First-principles data

| formula | symmetry | system | method | remark | result |
|---|---|---|---|---|---|
| Li2SnS3 | C2/c | V_Sn^0 defect (site 2 of 2), 24-atom supercell, elemental reference states | HSE06 | doubtful: it includes the strain energy of another functional's geometry | formation energy 7.06 eV |
| SrRuFeO6 | P312 | (11-20) surface plane, 10.1 Å thick | r2SCAN | - | largest spin moment on one atom 2.856 μB |
| VCr5 | Cmmm | (010) surface plane, 18.0 Å thick | PBEsol | - | density of states within about 0.2 eV of the Fermi level 0.717 states/eV per atom |
| In4PAsSb2 | P3m1 | - | HSE06 | doubtful: it includes the strain energy of another functional's geometry | formation energy -0.23 eV/atom |
| GeS2 | P42/nmc | Li_Ge defect, 1 of 8 replaced | HSE06+D3(BJ) | doubtful: the k-mesh, or the interpolation on it, may be too coarse | net spin moment of the cell 1 μB; largest spin moment on one atom 0.103 μB |
| Mn2AuC | R-3m | (11-20) surface plane, 7.2 Å thick | PBEsol | - | density of states within about 0.2 eV of the Fermi level 0.632 states/eV per atom; spin polarisation near the Fermi level -29.76 %; largest spin moment on one atom 2.647 μB |
| V5Te4 | I4/m | - | PBEsol | - | density of states within about 0.4 eV of the Fermi level 0.800 states/eV per atom; spin polarisation near the Fermi level -1.26 %; largest spin moment on one atom 0.096 μB |
| NbPdZn2 | P4/mmm | (110) surface plane, 8.1 Å thick | PBEsol | - | surface energy 1.84 J/m2 |
| Y2Ga2Se | R-3m | (11-20) surface plane, 8.2 Å thick | HSE06 | - | work function 3.69 eV |
| Th3As4 | I-43d | Sn substituting for As, 1 in 16 | HSE06 | - | computed gap between filled and empty levels 0.000 eV |
| Ti2NbIn | Cmcm | (001) surface, 4.7 Å film | r2SCAN | - | computed band gap 0.00 eV |
| Ti3Fe2Al | P4/mmm | Ti_Al^0 defect, 24-atom supercell, elemental reference states | mBEEF | doubtful: it includes the strain energy of another functional's geometry | formation energy 0.52 eV |
| NbS | P-3m1 | Hf_Nb defect, 1 of 18 replaced | r2SCAN | - | substitution energy -1.02 eV |
| Ca2Pd2Bi | C2/c | (010) surface plane, 8.5 Å thick | vdW-DF | - | density of states within about 0.2 eV of the Fermi level 0.389 states/eV per atom |
| AuAg3 | I4/mmm | - | r2SCAN | doubtful | density of states within about 0.4 eV of the Fermi level 0.255 states/eV per atom |
| Bi2Sb2Te3 | R-3m | (11-20) surface plane, 6.6 Å thick | PBEsol | - | work function 4.40 eV |